Calculated properties

DFT (LDA) predicts that the (001) facet of BaIn4Bi2 intermetallic (P4_2/mnm) (8.0 Å film) has a WF of 3.54 eV.
hybrid DFT (HSE06) predicts that the neutral H_{i} defect in Ca3Mg7Zn2 intermetallic (C2/m) (36-atom cell) (remark: doubtful: the cell, or its vacuum, may be too small for this result) has an average DOS within approximately ±0.4 eV of the Fermi level of 0.463 states/eV per atom.
DFT-PBEsol predicts that Ni2Co4PdPt (Pm) has a magnetic moment of 1.08 μB/atom.
rev-vdW-DF2 gives the neutral Vac_{In} defect (next to 4 As) in In2Ga4As5Sb (Pm) (24-atom cell, from the pure elements) (remark: doubtful: it includes the strain energy of another functional's geometry) an E_f of 2.31 eV.
DFT (r2SCAN) predicts that the Co_{Fe} defect in Ca2FeSbO6 (P2_1/c) (1 in 4) (remark: not the ground state) has a total magnetic moment per cell of 19 Bohr magnetons and a max. atomic spin moment m_s of 4.068 Bohr magnetons.
DFT (r2SCAN) gives the Ag_{Fe} defect in ε-FeSi (1 in 32) a total magnetic moment per cell of 31 Bohr magnetons and a max. atomic spin moment m_s of 1.788 Bohr magnetons.
DFT (LDA) predicts that the (100) facet of Cd4AsSe2I (I-42m) (9.3 Å film) (remark: doubtful: it includes the strain energy of another functional's geometry) has an E_surf of 0.46 J/m2.
DFT (LDA) gives the (111) facet of calcium rhodium boride Ca2Rh6B (Fm-3m) (14.0 Å film) an average DOS within approximately ±0.2 eV of the Fermi level of 0.800 states/eV per atom.
r2SCAN-L gives Y substituting for Ti in 1T-TiS2 (P-3m1) (1 in 9) (remark: doubtful: it includes the strain energy of another functional's geometry) a substitution energy of -0.03 eV.
DFT (r2SCAN) predicts that the (11-20) facet of Ni2Ag2In5Bi intermetallic (P3m1) (6.8 Å film) has an E_surf of 0.56 J/m2.
hybrid DFT (HSE06) gives Hg7ZnAsTe7 (P1) (close pair) a computed HOMO-LUMO energy gap ΔE_HL of 0.000 eV.
hybrid DFT (HSE06) gives the neutral As_{Sc} defect (next to 4 As and 2 Se) in Sc2AsSe (P4/mmm) (32-atom cell, from the pure elements) (remark: doubtful: it includes the strain energy of another functional's geometry) an E_f of 5.03 eV.
AM05 predicts that the Cr_{Pt} defect in L10 PtMn (1 in 16) (remark: doubtful: it includes the strain energy of another functional's geometry) has a substitution energy of 1.54 eV.
DFT (r2SCAN) gives the neutral Vac_{Sn} defect (next to 3 S and 3 Se) in TiSn3S6Se2 (P-3m1) (36-atom cell, from the pure elements) (remark: doubtful: it includes the strain energy of another functional's geometry) an E_f of 1.97 eV.
SevenNet-l3i5 (machine-learned potential) predicts that the Ni_{Ge} defect in stannite-type Cu2ZnGeTe4 (1 in 4) has a substitution energy of 0.75 eV.
DFT-PBEsol gives Rh2Pt intermetallic (P-3m1) a ΔH_f of -0.01 eV/atom.
hybrid DFT (HSE06) gives the (11-20) facet of TiPo (P6_3/mmc) (9.3 Å film) a computed VBM–CBM gap of 0.00 eV.
DFT-PBEsol predicts that the Cu_{V} defect in B2 VRu (25% Cu) has an average DOS within approximately ±0.4 eV of the Fermi level of 0.971 states/eV per atom.
DFT (r2SCAN) predicts that the (11-20) facet of TiZnGa intermetallic (P-6m2) (4.2 Å film) has a computed VBM–CBM gap of 0.00 eV.
hybrid DFT (HSE06) predicts that the (100) facet of ScZr2In3 intermetallic (Cmmm) (6.6 Å film) has a computed VBM–CBM gap of 0.00 eV.
DFT (r2SCAN) predicts that the (110) facet of yttrium scandium nitride YScN2 (I4_1/amd) (16.6 Å film) has an electron affinity χ of 2.37 eV.
BEEF-vdW gives the (311) facet of fluorite-type PtAl2 (Fm-3m) (3.6 Å film) a WF of 4.42 eV.
N12 predicts that CaZnSi2N4 (I-4) has an elastic stiffness coefficient c44 of 133.1 GPa, a Poisson's ratio (Voigt–Reuss–Hill average) of 0.293, an aggregate compressional wave velocity V_P of 8.132 km/s, an aggregate shear-wave velocity V_S of 4.400 km/s and a Debye temperature Θ_D from the average sound velocity of 658.0 K.
r2SCAN+D3(BJ) predicts that ordered Al0.5Ga0.5SnTe (P2/m) has a ΔH_f of -0.23 eV/atom.